DFT results

Formula & Case & Theory & Density of states within about 0.2 eV of the Fermi energy [states/eV per atom] & Electron spin polarization in an energy window around E$_F$ [%] & Maximum site-projected spin moment [μ_B] \\
\hline
face-centered cubic cobalt (001) & 8.8 Å slab & PBE & 1.193 & -75.31 & 1.840 \\